With r2SCAN, we obtain for Ge3Si2C in I-4m2 a length of lattice vector a of 3.696 Å, a cell parameter along the c axis of 15.81 Å, a density of 4.397 g/cm^3, an average nearest-neighbor distance ⟨dNN⟩ of 2.238 Å and a smallest separation between two non-hydrogen atoms of 2.137 Å.
With PBEsol, we obtain for Zn substituting for Cd in K4CdCl6 in R-3c (1 in 4) a length of lattice vector a of 11.93 Å, a cell parameter along the c axis of 14.75 Å, an average distance from the dopant site to its 6 nearest neighbors of 2.485 Å and a change in cell volume per atom of -1.072 %.
Calculations on monoclinic ZrHf₅N₆ in Cm with r2SCAN yield a length of lattice vector a of 12.16 Å, a lattice parameter b of 3.151 Å and a cell parameter along the c axis of 7.707 Å.
Calculations on a sheet of SbSe₂ with PBEsol yield a length of lattice vector a of 4.041 Å, a lattice parameter b of 15.31 Å and a thickness excluding van der Waals radii of 3.172 Å.
With r2SCAN, we obtain for an aluminum-for-zinc substitution (site 4 of 5) in trigonal Zn₅CdTe₆ in P3m1 (substituted fraction x = 1/15) a length of lattice vector a of 4.411 Å, a cell parameter along the c axis of 21.36 Å, an average distance from the dopant site to its 4 nearest neighbors of 2.683 Å and a change in cell volume per atom of 1.251 %.
With r2SCAN, we obtain for orthorhombic Al₂CuPd₂Y₃Mg in Amm2 a length of lattice vector a of 3.981 Å, a lattice parameter b of 12.46 Å and a cell parameter along the c axis of 7.318 Å.
Calculations on rhombohedral ordered Hf₀.₅Ti₀.₅Ni in R3̄m with r2SCAN yield a length of lattice vector a of 4.162 Å, a cell parameter along the c axis of 11.99 Å, a density of 9.515 g/cm^3, an average nearest-neighbor distance ⟨dNN⟩ of 2.511 Å and a minimum distance between any two atoms of 2.479 Å.
Calculations on a silver-for-copper substitution in tetragonal AlCuTi in I4mm (substituted fraction x = 1/9) with r2SCAN yield a length of lattice vector a of 2.852 Å, a cell parameter along the c axis of 10.70 Å, an average distance from the dopant site to its 12 nearest neighbors of 2.750 Å and a change in cell volume per atom of 1.631 %.
Calculations on a zirconium-for-niobium substitution in monoclinic ordered KTa₀.₅Nb₀.₅O₃ in Cm (substituted fraction x = 1/4) with r2SCAN yield a length of lattice vector a of 5.688 Å, a lattice parameter b of 5.686 Å, a cell parameter along the c axis of 8.058 Å, an average distance from the dopant site to its 6 nearest neighbors of 2.091 Å and a change in cell volume per atom of 1.390 %.
With r2SCAN, we obtain for a bismuth-for-germanium substitution (site 1 of 3) in orthorhombic RhNi₃La₂Ge₄ in C222 (substituted fraction x = 1/12) a length of lattice vector a of 5.999 Å, a lattice parameter b of 6.015 Å, a cell parameter along the c axis of 9.876 Å, an average distance from the dopant site to its 4 nearest neighbors of 2.586 Å and a change in cell volume per atom of 2.411 %.
With r2SCAN, we obtain for a gallium-for-cadmium substitution (site 1 of 3) in orthorhombic ordered Cd₀.₇₅Zn₀.₂₅Se₀.₅Te₀.₅ in Pmm2 (substituted fraction x = 1/12) a length of lattice vector a of 4.390 Å, a lattice parameter b of 4.402 Å, a cell parameter along the c axis of 12.51 Å, an average distance from the dopant site to its 4 nearest neighbors of 2.656 Å and a change in cell volume per atom of -0.174 %.
Calculations on TiTe3 in P-1 with rVV10 yield a length of lattice vector a of 3.785 Å, a lattice parameter b of 6.017 Å, a cell parameter along the c axis of 10.08 Å, a density of 6.299 g/cm^3, an average nearest-neighbor distance ⟨dNN⟩ of 2.860 Å and a Ti–neighbour distance averaged over the 8 closest atoms of 2.961 Å.
With r2SCAN, we obtain for a tellurium-for-arsenic substitution (site 3 of 3) in tetragonal Ga₇P₂As₅ in I4̄m2 (substituted fraction x = 1/10) a length of lattice vector a of 3.997 Å, a cell parameter along the c axis of 39.61 Å, an average distance from the dopant site to its 4 nearest neighbors of 2.685 Å and a change in cell volume per atom of 2.736 %.
Calculations on MgZnSeTe in R3m with r2SCAN yield a length of lattice vector a of 4.262 Å and a cell parameter along the c axis of 21.18 Å.
Calculations on Ta substituting for Nb in Rb2NbCl6 in Fm-3m (1 in 4) with r2SCAN yield a length of lattice vector a of 10.07 Å, an average distance from the dopant site to its 6 nearest neighbors of 2.389 Å and a change in cell volume per atom of 0.072 %.
With r2SCAN, we obtain for Ti3Ir2NiIn2Al in Amm2 a length of lattice vector a of 3.069 Å, a lattice parameter b of 12.69 Å, a cell parameter along the c axis of 7.346 Å, a density of 9.787 g/cm^3, an average nearest-neighbor distance ⟨dNN⟩ of 2.560 Å and a minimum distance between any two atoms of 2.357 Å.